{"compound": "tetragonal Co2FeGe", "space_group": "P4/mmm, no. 123", "method": "r2SCAN meta-GGA", "magnetic moment per atom [Bohr magnetons per atom]": 1.51, "measured": "Co2FeGe (L2_1, Fm-3m): saturation moment per atom 1.43 μB"}
{"compound": "orthorhombic PuO2Cl2", "space_group": "Pnma, no. 62", "method": "r2SCAN meta-GGA", "heat of formation [eV/atom]": -2.22}
{"compound": "trigonal BaInCrF6", "space_group": "P3m1, no. 156", "method": "r²SCAN+U", "heat of formation [eV/atom]": -3.19}
{"compound": "orthorhombic FrTl3Cl4", "space_group": "Cmmm, no. 65", "method": "r²SCAN+rVV10", "zz component of the Fr electric-field-gradient tensor in its principal axis system [×10²¹ V/m²]": 7.11, "η_Q(Fr)": 0.76}